Calculated properties

Formula & Space group & System & Theory & Remark & Result \\
\hline
BaCu$_2$Al & - & slab model of the (11-20) surface, about 13 Å thick, orientation given in the ordered crystal's axes, with calcium in place of the outermost barium & DFT-HSE06 & doubtful & DOS within ~0.2 eV of E$_F$ 0.587 states/eV per atom \\
U$_4$Re$_7$Si$_6$ & Im-3m, no. 229 & neutral silicon vacancy defect (VSi), cell size N$_{atoms}$ = 34 & PBEsol+SOC & - & DOS within ~0.4 eV of E$_F$ 1.036 states/eV per atom \\
CrTi$_2$ZrN$_4$ & P4/mmm, no. 123 & tin dopant on a zirconium site (SnZr), on 1 of 4 sublattice sites & DFT-PBEsol & doubtful & total spin magnetic moment of the cell 9.331 μB \\
NiAl$_2$ & Immm, no. 71 & (100) surface, 7.8 Å thick layer & DFT-PBEsol & - & DOS within ~0.2 eV of E$_F$ 0.320 states/eV per atom \\
Au$_2$InSn & R3m, no. 160 & (11-20) surface, 7.9 Å thick layer & DFT-HSE06 & - & vacuum work function 4.29 eV \\
GeSiO$_4$ & Cmmm, no. 65 & (010) surface, 12.3 Å thick layer & DFT-PBEsol & - & surface energy γ 1.12 J/m^2 \\
CuCrGeS$_4$ & C2/m, no. 12 & - & PBEsol+U & - & highest spin moment of any atom 3.137 μB \\
Ti$_3$TaC$_2$ & P6$_3$/mmc, no. 194 & neutral tantalum antisite on the titanium site (TaTi) (6-fold site), cell size N$_{atoms}$ = 48 & DFT-HSE06 & - & DOS within ~0.4 eV of E$_F$ 0.460 states/eV per atom \\
filled skutterudite YRu$_4$P$_{12}$ & - & antimony dopant on a phosphorus site (SbP), on 1 of 24 sublattice sites & DFT-HSE06 & doubtful: it includes the strain energy of another functional's geometry & ΔE$_{sub}$ 1.30 eV \\
HfZr$_2$ & P6/mmm, no. 191 & (10-11) surface, 10.0 Å thick layer & DFT-HSE06 & - & DOS within ~0.2 eV of E$_F$ 0.997 states/eV per atom \\
PtNb$_2$Se$_6$ & C2/m, no. 12 & neutral oxygen interstitial ($\mathrm{O_{i}}$), cell size N$_{atoms}$ = 27 & HSE06+D3(BJ) & - & DOS within ~0.4 eV of E$_F$ 0.142 states/eV per atom \\
SrMg$_2$Pt & R3m, no. 160 & - & DFT-PBEsol & - & K$_0$ 41 GPa \\
Sn2GeS2Se4 & C2/m & - & DFT (LDA) & doubtful: it includes the strain energy of another functional's geometry & ΔE$_f$ -0.30 eV/atom \\
TiNb$_2$Mo$_3$ & Amm2, no. 38 & (010) surface, 11.4 Å thick layer & DFT-r2SCAN & - & avg. NN distance r$_{NN}$ 2.699 angstrom; slab thickness between the outermost nuclei 9.209 angstrom; min. internuclear distance 2.654 angstrom \\
Sn$_2$Mo$_2$S$_5$Se$_3$ & Cm, no. 8 & isolated sheet, 2 monolayers & r2SCAN+D3(BJ) & - & cleavage energy E$_{cl}$ 0.39 J/m^2 \\
Sc$_4$GeTe$_4$ & C2/m, no. 12 & - & DFT-r2SCAN & - & lattice parameter a 13.69 angstrom; unit-cell edge length b 4.078 angstrom; length of lattice vector c 10.09 angstrom \\
HfTiMoSi6 & P2 & V substituting for Hf, 1 in 4 & DFT-PBEsol & - & DOS within ~0.4 eV of E$_F$ 0.310 states/eV per atom \\
Ta2NbV3Ge4 & Amm2 & - & PET-OMAD-S (machine-learned potential) & - & cell volume per atom 15.0 A^3/atom \\
monoclinic ReW$_{2}$Mo$_{2}$S$_{9}$Te & Cm, no. 8 & - & r2SCAN+D3(BJ) & - & net magnetization 0.06 μB/atom \\
wurtzite-derived Mg$_2$SbN$_3$ & - & (100) surface, 10.3 Å thick layer & vdW-DF3-opt2 & - & ionization potential (IP) 5.14 eV \\
FeCo$_2$Pt$_3$ & Cm, no. 8 & - & DFT-PBEsol & - & lattice parameter a 4.656 angstrom; unit-cell edge length b 2.679 angstrom; length of lattice vector c 12.74 angstrom; density ρ 15.87 g/cm³; avg. NN distance r$_{NN}$ 2.507 angstrom; Pt–neighbour distance averaged over the 12 closest atoms 2.696 angstrom \\
TiTa$_3$ & P4/mmm, no. 123 & neutral tantalum vacancy defect (VTa) (next to 4 Ta and 4 Ti), cell size N$_{atoms}$ = 32 & DFT-r2SCAN & - & DOS within ~0.4 eV of E$_F$ 1.381 states/eV per atom \\
SnGe$_7$Si$_4$ & Pm, no. 6 & - & optB86b-vdW & - & calculated gap between the highest occupied and lowest unoccupied levels 0.022 eV \\
Ba4CaF10 & I4/m & - & DFT-HSE06 & - & calculated direct band gap 8.761 eV \\